{"compound": "Sc3CoAl3Ge2", "space_group": "P-62m", "system": "+1.5% biaxial strain in the (10-10) plane", "method": "DFT (r2SCAN)", "calculated band gap [eV]": 0.00}
{"compound": "Fe₄Co₂Al₃Si₃", "space_group": "#44", "method": "AM05", "calculated band gap [eV]": 0.00}
{"compound": "Cu₃AgCl₄", "space_group": "#121", "method": "DFT (r2SCAN)", "calculated band gap [eV]": 0.76}
{"compound": "Cd₂Al₂SiGeN₆", "space_group": "#1", "method": "DFT (r2SCAN)", "calculated band gap [eV]": 2.26}
{"compound": "C₂H₃AgClN", "space_group": "#11", "method": "evGW0@PBEsol", "calculated band gap [eV]": 5.86}
{"compound": "PtNi₃", "space_group": "#166", "method": "DFT-LDA", "calculated band gap [eV]": 0.00}
{"compound": "Zn₃Cd₂In₂S₈", "space_group": "#22", "method": "hybrid DFT (HSE06)", "calculated band gap [eV]": 2.34}
{"compound": "V₂Cr₃", "space_group": "#139", "system": "under biaxial strain of +1% in the (110) plane, other dimensions fixed", "method": "hybrid DFT (HSE06)", "calculated band gap [eV]": 0.00}
{"compound": "Ca₂Sn₄SeS₅", "space_group": "#65", "method": "rev-vdW-DF2", "calculated band gap [eV]": 0.45}
{"compound": "SrCa₂SSe₂", "space_group": "#71", "method": "hybrid DFT (HSE06)", "calculated band gap [eV]": 3.04}
{"compound": "BeZnS₂", "space_group": "#156", "system": "uniaxially strained by -3% along [11̄00], zero transverse strain", "method": "DFT (r2SCAN)", "calculated band gap [eV]": 3.29}
{"compound": "Mg₂LaTaSe₆", "space_group": "#148", "method": "hybrid DFT (HSE06)", "calculated band gap [eV]": 1.23}
{"compound": "Sr₂NbO₄", "space_group": "#139", "system": "-1% axial strain in the [110] direction", "method": "DFT (r2SCAN)", "calculated band gap [eV]": 0.00}
{"compound": "NbWAl", "space_group": "Cmcm", "method": "DFT (PBEsol)", "calculated band gap [eV]": 0.00}
{"compound": "HfZrPtS₆", "space_group": "#156", "method": "evGW0@PBEsol", "calculated band gap [eV]": 1.47}
{"compound": "GeSiC", "space_group": "#156", "system": "at p = 1.5 GPa", "method": "GFN1-xTB (tight binding)", "calculated band gap [eV]": 0.00}
{"compound": "Au₂Ga₂Se₃Te", "space_group": "#160", "system": "lattice parameters set to Tl₂Ga₂Se₃Te values", "method": "rev-vdW-DF2", "calculated band gap [eV]": 0.00}
{"compound": "SnPbSeTe", "space_group": "#31", "method": "PBEsol0", "calculated band gap [eV]": 1.45}
{"compound": "LaMgAg₂In₂", "space_group": "#164", "method": "DFT (PBEsol)", "calculated band gap [eV]": 0.00}
{"compound": "YRh₂Ga₂", "space_group": "#69", "method": "DFT (r2SCAN)", "calculated band gap [eV]": 0.00}
{"compound": "SnPtO4", "space_group": "I41md", "method": "DFT-LDA", "calculated band gap [eV]": 0.73}
{"compound": "AgGa2Zn5", "space_group": "C2/m", "system": "on the lattice of AgGa2Al5", "method": "hybrid DFT (HSE06)", "calculated band gap [eV]": 0.00}
{"compound": "PdCdF₆", "space_group": "#148", "method": "DFT (PBEsol)", "calculated band gap [eV]": 1.83}
{"compound": "SrY₃Zn₂", "space_group": "#123", "system": "lattice parameters set to SrCa₃Zn₂ values", "method": "DFT (PBEsol)", "calculated band gap [eV]": 0.00}
{"compound": "Si₅C", "space_group": "#44", "system": "at p = 6 GPa", "method": "HSE12s", "calculated band gap [eV]": 0.00}
{"compound": "AlBN₂", "space_group": "#156", "system": "shear strain of +6.75% between the [112̄0] and [11̄00] directions", "method": "DFT (PBEsol)", "calculated band gap [eV]": 3.74}
{"compound": "MgCdSnS₃", "space_group": "#156", "system": "lattice parameters set to MgPbSnS₃ values", "method": "hybrid DFT (HSE06)", "calculated band gap [eV]": 1.45}
{"compound": "PdHgS₂", "space_group": "#156", "system": "lattice parameters set to PtHgS₂ values", "method": "hybrid DFT (HSE06)", "remark": "doubtful: it relaxed to a cell whose proportions differ from the given one's by over 8%", "calculated band gap [eV]": 0.42}
{"compound": "In2TeS4", "space_group": "C2/m", "system": "-2.25% biaxial strain in the (001) plane", "method": "RS-DDH", "calculated band gap [eV]": 1.94}
{"compound": "orthorhombic perovskite calcium zirconate", "method": "GW (G₀W₀@r2SCAN)", "calculated band gap [eV]": 5.87}
{"compound": "Ge₂Si₅C", "space_group": "#25", "method": "SOGGA", "calculated band gap [eV]": 0.00}
{"compound": "Ba3SrMg2S6", "space_group": "Cm", "method": "HISS", "calculated band gap [eV]": 3.54}